{"formula": "CuPt2O3", "sg": "I4/mmm", "xc": "GGA-PBE", "volume [Å³ per atom]": 11.7}